Simulation summary

| crystal | case | theory | remark | result |
|---|---|---|---|---|
| clean (1-102)-oriented α-Al2O3 surface | surface Al atom (bonded to 5 O, and to O of the adsorbate; 0.3 Å below the adsorbate-free surface's top heavy atom; one of 2 alike) beside intact adsorbed acetylacetone (enol), coverage = 0.82/nm2 | PBEsol ΔSCF on r²SCAN+rVV10 geometries | at best metastable, as a reacted form is lower | Al 2p3/2 binding energy shift relative to the substrate peak 0.16 eV |
| (NH2 + H)/AlN(10-10) (one Al-NH2 bond per top Al, one N-H bond per top N) | Al atom (in C3H10AlN2O; bonded to O and N, and to 3 N of the surface) of the adsorbed product of the step N-AlMe(OiPr)* + N2H4 → N-Al(OiPr)(NHNH2)* + CH4 (earlier: AlMe2(OiPr) monomer binds at N-H and loses Me as CH4), coverage = 1.08/nm2 | r²SCAN ΔSCF on r²SCAN+rVV10 geometries | not checked against measurements; the product may have lower forms | Al 2p3/2 core-electron binding energy shift (ΔCEBE) from Al attached to O and 2 C in gaseous (CH3)2AlOCH(CH3)2 -1.77 eV; initial-state part of the Al 2p3/2 shift (relative to Al bonded to O and 2 C in gaseous AlMe2(OiPr)) -0.36 eV; Al 2p3/2 final-state (relaxation) shift relative to Al bonded to O and 2 C in gas-phase DMAI -1.41 eV |